DFT results

rev-vdW-DF2 gives platinum replacing one titanium atom 0.6 Å below the C54 TiSi$_2$(131) surface terminated by silicon and titanium (a < b < c setting) (remark: this method missed its lab check on pure metals) a formation energy of substitutional Pt on the Ti site (referenced to the elemental solids) of 0.11 eV and a segregation energy relative to the equivalent site 4.6 Å below the surface (negative if this site is favored) of -0.80 eV.
RPBE on rescaled rev-vdW-DF2 geometries predicts that Mg substituting for one Zr atom at a depth of 1.1 Å in Si-terminated ZrSi$_2$(021) (axes labelled so that c < a < b) (remark: the same calculation in rev-vdW-DF2 missed its lab check on pure metals) has a formation energy of substitutional Mg on the Zr site (referenced to the elemental solids) of 2.16 eV and a segregation energy relative to the equivalent site 4.6 Å below the surface (negative if this site is favored) of -0.82 eV.
BEEF-vdW on rescaled rev-vdW-DF2 geometries predicts that Nb substituting for one Al atom at a depth of 4.2 Å in Al/Ni-terminated NiAl(110) (remark: the same calculation in rev-vdW-DF2 missed its lab check on pure metals) has a formation energy of substitutional Nb on the Al site (referenced to the elemental solids) of 1.54 eV.
rev-vdW-DF2 gives S in place of one Mo atom 4.6 Å below the Mo/Si-terminated tetragonal MoSi2(110) surface (S relaxes off the site) (remark: this method missed its lab check on pure metals) a S_Mo defect formation energy with chemical potentials from gas-phase H$_2$S minus H$_2$ for S and the elemental solid for Mo of 4.57 eV.
BEEF-vdW on rescaled rev-vdW-DF2 geometries gives As in place of one Ti atom 3.1 Å below the Si/Ti-terminated TiSi(210) surface (axes b < c < a, As relaxes off the site) (remark: the same calculation in rev-vdW-DF2 missed its lab check on pure metals) a ΔE$_{sub}$ (As from AsH$_3$(g) − 3/2 H$_2$(g), Ti to Ti(s)) of 2.73 eV and a segregation energy relative to the equivalent site 5.1 Å below the surface (negative if this site is favored) of -0.54 eV.
PBEsol on r2SCAN geometries gives Bi on Ta's site in amorphous Ta50C25N25 (mean over sites) (remark: not checked against measurements; a learned potential made the glass) an E$_{sub}$ with μ_Bi and μ_Ta set to the bulk elements of 4.70 eV.
BEEF-vdW on rescaled rev-vdW-DF2 geometries gives Ir in place of one Ti atom in the top plane of the Ti(0001) surface (remark: the same calculation in rev-vdW-DF2 missed its lab check on pure metals; magnetic, but relaxed without spin) a formation energy of substitutional Ir on the Ti site (referenced to the elemental solids) of -1.71 eV and a segregation energy relative to the equivalent site 4.5 Å below the surface (negative if this site is favored) of -0.36 eV.
r2SCAN+rVV10 on rescaled rev-vdW-DF2 geometries predicts that Rh substituting for one Nb atom at a depth of 0.7 Å in Si-terminated NbSi$_2$(10-12) (remark: the same calculation in rev-vdW-DF2 missed its lab check on pure metals) has a formation energy of substitutional Rh on the Nb site (referenced to the elemental solids) of -0.29 eV and a segregation energy relative to the equivalent site 4.1 Å below the surface (negative if this site is favored) of -1.28 eV.
rev-vdW-DF2 predicts that rhodium substituting for a single nickel atom 4.4 Å beneath the nickel-terminated (100) surface of delta-Ni$_2$Si (unit cell with b < a < c) (remark: this method missed its lab check on pure metals; the clean slab may be magnetic) has an incorporation energy of Rh in place of Ni with respect to crystalline Rh and ferromagnetic crystalline Ni of -0.28 eV.
RPBE on rescaled rev-vdW-DF2 geometries gives one Sc atom in Ir(100) (substitutional site, top surface layer) (remark: the same calculation in rev-vdW-DF2 missed its lab check on pure metals; the real surface reconstructs, unlike this one) a formation energy of substitutional Sc on the Ir site (referenced to the elemental solids) of -2.76 eV and a segregation energy relative to the equivalent site 3.8 Å below the surface (negative if this site is favored) of -0.98 eV.
RPBE on rescaled rev-vdW-DF2 geometries predicts that Zr in place of one Ru atom in the top plane of the Ru(10-11) surface (remark: the same calculation in rev-vdW-DF2 missed its lab check on pure metals) has a formation energy of substitutional Zr on the Ru site (referenced to the elemental solids) of -1.67 eV and a segregation energy relative to the equivalent site 4.4 Å below the surface (negative if this site is favored) of -1.27 eV.
rev-vdW-DF2 predicts that one Cu_N substitutional defect at 4.3 Å depth under the TiN(100) surface (remark: this method missed its lab check on pure metals; run without spin, though it may be magnetic) has a replacement energy of N by Cu, with solid Cu as the Cu source and gaseous NH$_3$ minus 3/2 H$_2$ as the N reservoir of 5.50 eV.
RPBE on r2SCAN geometries predicts that Be at an W site in a-W$_{39}$Si$_{23}$N$_{38}$ (mean value over the sites sampled) (remark: not checked against measurements; a learned potential made the glass; the glass settled further at some sites) has an E$_{sub}$ with μ_Be and μ_W set to the bulk elements of 0.01 eV.
rev-vdW-DF2 gives Ir substituting for one Ni atom at a depth of 1.6 Å in Ni/Si-terminated NiSi(010) (unit cell with b < a < c) (remark: this method missed its lab check on pure metals) an incorporation energy of Ir in place of Ni with respect to crystalline Ir and ferromagnetic crystalline Ni of -0.29 eV and a segregation energy relative to the equivalent site 5.0 Å below the surface (negative if this site is favored) of -0.01 eV.
r2SCAN+rVV10 on rescaled rev-vdW-DF2 geometries predicts that Al(111) with one Al atom 2.4 Å below the surface replaced by H (vacancy formation included, H at the side of the vacancy) (remark: the same calculation in rev-vdW-DF2 missed its lab check on pure metals) has a substitution energy of H for Al, H from gaseous ½ H$_2$, Al returned to solid Al of 1.18 eV and a segregation energy relative to the equivalent site 4.7 Å below the surface (negative if this site is favored) of 0.07 eV.
BEEF-vdW on rescaled rev-vdW-DF2 geometries gives substitutional Pd on one Si site 3.0 Å below the Si-terminated NiSi$_2$(111) surface (remark: the same calculation in rev-vdW-DF2 missed its lab check on pure metals) a formation energy of substitutional Pd on the Si site (referenced to the elemental solids) of -0.34 eV and a segregation energy relative to the equivalent site 4.6 Å below the surface (negative if this site is favored) of 0.16 eV.
BEEF-vdW on rescaled rev-vdW-DF2 geometries predicts that H substituting for one Mo atom at a depth of 0.6 Å in Si-terminated Mo$_3$Si(110) (vacancy formation included, H at the side of the vacancy) (remark: the same calculation in rev-vdW-DF2 missed its lab check on pure metals) has a substitution energy of H for Mo, H from gaseous ½ H$_2$, Mo returned to solid Mo of 1.77 eV and a segregation energy relative to the equivalent site 4.1 Å below the surface (negative if this site is favored) of -0.55 eV.
DFT-r2SCAN predicts that Ge at an Ti site in a-Ti$_{42}$Si$_8$N$_{50}$ (mean value over the sites sampled) (remark: not checked against measurements; a learned potential made the glass) has an E$_{sub}$ with μ_Ge and μ_Ti set to the bulk elements of 3.97 eV.
BEEF-vdW on rescaled rev-vdW-DF2 geometries gives the Sc_Al defect 2.7 Å beneath the Al-terminated (110) surface of γ-TiAl ((hkl) based on the 4-atom cell) (remark: the same calculation in rev-vdW-DF2 missed its lab check on pure metals) a formation energy of substitutional Sc on the Al site (referenced to the elemental solids) of 1.50 eV and a segregation energy relative to the equivalent site 5.5 Å below the surface (negative if this site is favored) of -0.05 eV.
RPBE on rescaled rev-vdW-DF2 geometries predicts that Mo(111) with one Mo atom 0.7 Å below the surface replaced by Ni (remark: the same calculation in rev-vdW-DF2 missed its lab check on pure metals) has an E$_{sub}$ (Ni replacing Mo, vs. solid Mo and FM solid Ni) of -0.06 eV and a segregation energy relative to the equivalent site 5.2 Å below the surface (negative if this site is favored) of -1.05 eV.
RPBE on rescaled rev-vdW-DF2 geometries gives a single Mg-for-Ti substitution 0.2 Å under the mixed Si–Ti termination of Ti$_5$Si$_3$(0001) (remark: the same calculation in rev-vdW-DF2 missed its lab check on pure metals) a formation energy of substitutional Mg on the Ti site (referenced to the elemental solids) of 0.34 eV and a segregation energy relative to the equivalent site 5.1 Å below the surface (negative if this site is favored) of -1.00 eV.
BEEF-vdW on rescaled rev-vdW-DF2 geometries gives a single Ag-for-Ru substitution 4.2 Å under the mixed Al–Ru termination of RuAl(110) (remark: the same calculation in rev-vdW-DF2 missed its lab check on pure metals) a formation energy of substitutional Ag on the Ru site (referenced to the elemental solids) of 0.85 eV.
RPBE on r2SCAN geometries predicts that Ge at an Ru site in a-Ru$_{37}$Ta$_{37}$N$_{26}$ (mean value over the sites sampled) (remark: not checked against measurements; a learned potential made the glass; only 2 sites gave a value) has an E$_{sub}$ with μ_Ge and μ_Ru set to the bulk elements of -0.16 eV.
RPBE on r2SCAN geometries gives K at an Ti site in a-TiN (mean value over the sites sampled) (remark: not checked against measurements; a learned potential made the glass) an E$_{sub}$ with μ_K and μ_Ti set to the bulk elements of 4.08 eV.